Calculated properties

When a Cu-for-Si substitution in chalcopyrite CdP₂Si (1 of 10 replaced) is calculated with DFT (PBEsol) (remark: doubtful: the moment doesn't fit the electron count, so bands are partly filled on this k-mesh), the cell spin magnetic moment is 0.725 μB and the largest local spin magnetic moment μ_spin is 0.093 μB.

When a Te-for-Cl substitution (site 1 of 3) in tungsten chloride (WCl₄) (C2/m) (1 of 24 replaced) is calculated with OFR2, the cell spin magnetic moment is 1 μB and the largest local spin magnetic moment μ_spin is 0.301 μB.